Computed values

Compound; Symmetry; Case; Theory; Remark; Result
Mn₅ZnGa₂; I4/mmm; (100) surface, d_slab = 7.5 Å; GGA-PBEsol; doubtful: the cells may be in different spin or electronic states, so their differences needn't come from the stated change; magnetic moment 1.23 μB/atom
fluorite-type nickel disilicide; -; In_Ni center, substitution level 1/16; HSE06; -; substitution energy 5.30 eV
TaMo₃S₄Se₄; Pm; -; SevenNet-0 (machine-learned potential); doubtful: it includes the strain energy of another functional's geometry; formation energy -0.83 eV/atom
Nb₆WAl; Pm-3; Cd_Al center, substitution level 1/4; r2SCAN+SOC; -; density of states within about 0.4 eV of the Fermi level 0.830 states/eV per atom